PBEsol gives an ultrathin sheet of GeSb₂SeTe₃ a mean 2D Young's modulus of 92.52 N/m. PBE+D3(BJ) gives an ultrathin sheet of Al₂SeS a mean 2D Young's modulus of 76.90 N/m. LDA gives an ultrathin sheet of BiSbSe₃ a mean 2D Young's modulus of 70.74 N/m. SCAN gives an ultrathin sheet of WSe₂ a mean 2D Young's modulus of 128.6 N/m. PET-MAD-S 1.6+D3(BJ) (machine-learned potential) gives an ultrathin sheet of Bi₂OSe₂ a mean 2D Young's modulus of 158.5 N/m. PBEsol+D3(BJ) gives an ultrathin sheet of BSb a mean 2D Young's modulus of 90.80 N/m. GFN1-xTB (tight binding) predicts that a sheet of MoSSe has a mean 2D Young's modulus of 76.28 N/m. r2SCAN predicts that a sheet of TiSeTe has a mean 2D Young's modulus of 61.17 N/m. r2SCAN predicts that an ultrathin sheet of PtS₂ has a mean 2D Young's modulus of 89.42 N/m. PBE+D4 predicts that an ultrathin sheet of InGaSSe has a mean 2D Young's modulus of 61.38 N/m. PET-OMAD-S (machine-learned potential) gives an ultrathin sheet of Ge₂Bi₂S₅ a mean 2D Young's modulus of 99.98 N/m. PET-OMat-S (machine-learned potential) gives an ultrathin sheet of PbGeAs₂ a mean 2D Young's modulus of 55.27 N/m. PBEsol gives an ultrathin sheet of Sn₂SSe₃ (remark: doubtful: the cells may differ in a second way, such as a distortion that only some of them made, so their differences needn't come from the stated change) a mean 2D Young's modulus of 63.15 N/m. PBE gives an ultrathin sheet of MgCl₂ a mean 2D Young's modulus of 34.61 N/m. SevenNet-l3i5 (machine-learned potential) predicts that a sheet of HfZrN2I2 has a mean 2D Young's modulus of 100.2 N/m. revPBE predicts that a sheet of MoS2 has a mean 2D Young's modulus of 120.1 N/m. PBEsol predicts that a sheet of GeBi2SeTe3 has a mean 2D Young's modulus of 87.28 N/m. PBEsol predicts that a sheet of PtTe2 has a mean 2D Young's modulus of 62.62 N/m. GFN1-xTB (tight binding) predicts that an ultrathin sheet of ZrSe₂ has a mean 2D Young's modulus of 44.80 N/m. r2SCAN predicts that a sheet of ZrSeTe has a mean 2D Young's modulus of 61.39 N/m. PBE gives a sheet of LiAlI4 a mean 2D Young's modulus of 21.83 N/m. LDA predicts that an ultrathin sheet of InGaS₂ has a mean 2D Young's modulus of 68.59 N/m. PBE gives a sheet of InS a mean 2D Young's modulus of 52.97 N/m. vdW-DF-cx predicts that an ultrathin sheet of GaSe has a mean 2D Young's modulus of 71.02 N/m. PET-OMAD-S (machine-learned potential) gives an ultrathin sheet of As₂S₃ a mean 2D Young's modulus of 35.23 N/m. PET-OMat-S (machine-learned potential) predicts that an ultrathin sheet of CdCl₂ has a mean 2D Young's modulus of 23.87 N/m. r2SCAN+D4 gives a sheet of LuNaAsCl a mean 2D Young's modulus of 52.16 N/m. PBE predicts that an ultrathin sheet of MoSTe has a mean 2D Young's modulus of 99.99 N/m. PBE predicts that an ultrathin sheet of BP has a mean 2D Young's modulus of 135.8 N/m. PET-OMAD-S (machine-learned potential) predicts that an ultrathin sheet of GeSe has a mean 2D Young's modulus of 38.18 N/m. r2SCAN gives a sheet of WMoSe4 a mean 2D Young's modulus of 116.1 N/m. PBE predicts that an ultrathin sheet of WTe₂ has a mean 2D Young's modulus of 86.09 N/m.